Computed values

[a mean-field microkinetic model on rev-vdW-DF2 (worse than guessing on published processes)] thermal ALD of NiAl on Al/Ni-terminated NiAl(110) from Ni(EtCp)2, then Al(CH3)3, doses: 10 Pa for 2 s then 100 Pa for 10 s, with 5 s purges (remark: this model missed its lab check; growth from the precursor alone may be false; the model has no sink for the precursor's carbon, so any that stays limits growth; no growth of NiAl, with solid C favoured; that may be false, as this functional puts deposition too far uphill): net Al growth per cycle (100 °C) = 0.00 atoms/nm², net Ni growth per cycle (100 °C) = 0.00 atoms/nm²